| Crystal | Symmetry | Case | Functional | Remark | Result |
|---|---|---|---|---|---|
| otherwise H-terminated Si(110) | - | band of the Si-H stretch of SiH3 bonded to Si (the lower in wavenumber of 2 such; 2 modes per cell) at the reacting site after the step SiH3CH3(g) → SiH3* + CH3* (at two bonded surface atoms (bare Si and bare Si)), simulation cell of 1.3 nm² | DFT-PBEsol | the product may have lower forms | average length of the bonds undergoing the stretching vibration 1.502 Å |
| β-Si3N4(0001) terminated with 6.0 NH2 and 6.0 NH groups per nm² | - | reaction N-SiH2(NEt2)* + N2H4 → N-SiH2(NHNH2)* + HNEt2 (co-reactant's ligand exchange; following N-H* + SiH2(NEt2)2 → N-SiH2(NEt2)* + HNEt2; the grafted Si is bonded to one NH of the surface), simulation cell of area 1.50 nm² | HSE06-D3(BJ)//r²SCAN+rVV10 with a ωB97M-V cluster correction | r2SCAN+rVV10 missed its lab check on barriers | activation energy Ea measured from the adsorbed state 1.59 eV; TS energy relative to isolated reactants 1.17 eV; reverse barrier from the adsorbed products 1.48 eV; overall ΔE‡ including the desorption step (greatest rise from any state to any that follows it) 1.59 eV |
| reaction Rh(CH2CHCH2)(CO)2* → Rh(CO)2* + CH2CHCH2* on Si-terminated MnP-type RhSi(011) (axes b < a < c) precovered with 20.2 Rh per nm² | - | A = 1.58 nm² | harmonic transition-state theory on RPBE//rev-vdW-DF2 | an adsorbed state may be short-lived; it may split as it lands; the surface itself rearranges; may be too fast, as any rise to the separated fragments isn't counted | log10(kf/s⁻¹) at 200 °C 13.0; log10(kf/s⁻¹) at 300 °C 13.1; log10(kf/s⁻¹) at 400 °C 13.1 |
| isolated Zr adatom on Ta(100) | - | - | r²SCAN+rVV10 | functionals disagree on its spin | adatom–Ta bond length (shortest) at the lowest-barrier diffusion transition state 2.63 Å; Δz from the clean surface's topmost atom, at the saddle point of the hop with the lowest activation energy 1.48 Å; QTAIM (Bader) charge at the saddle point of the lowest-barrier hop 0.43 e; adatom local spin magnetic moment, magnitude, by Hirshfeld analysis at the saddle of the minimum-barrier hop 0.00 μB |
| Y/P co-substituted Pca2₁ HfO2 (Y on 3.12% of cation sites, P on 3.12% of cation sites) | - | at zero stress, single quasirandom Hf30YPO64 supercell without domain walls, tensor axes: 1 long axis, 3 along P (P = 0 in fluorite) | DFT-HSE06 | not checked against measurements | elastic modulus C44 91 GPa; elastic modulus C55 74 GPa; elastic modulus C66 117 GPa |
| cubic CdS | F-43m | Te replacing S | DFT-r2SCAN | - | nearest-neighbour Te–Cd distance, charge state +1 2.80 Å; distance of the Te atom from the lattice site, charge +1 0.04 Å |
| SiGe (F-43m) with Zn on 6.25% of the Si sites (1.5×10²¹ cm⁻³) | - | ordered alloy, periodic array of neutral dopants, at the undoped r2SCAN lattice, no spin-orbit coupling | DFT-r2SCAN | not checked against measurements | computed intrinsic band gap of the host material 0.774 eV |
| interstitial C near the interface of SiO2 on 4H-SiC(1-100) | - | 1.2 Å into the amorphous SiO2 from interface 2, bonded to 1 C + 3 Si at charge +2, bonded to 4 Si at charge -2 | DFT-HSE06 | one site in one model; includes a wider rearrangement of the stack; the defect moves or rebonds away from this site; not converged with the cell's size; this method missed its lab check | ε(0/-1) − E_VBM, a-SiO2 4.26 eV; trap depth below the conduction band of amorphous SiO2, 0/-1 transition 3.22 eV |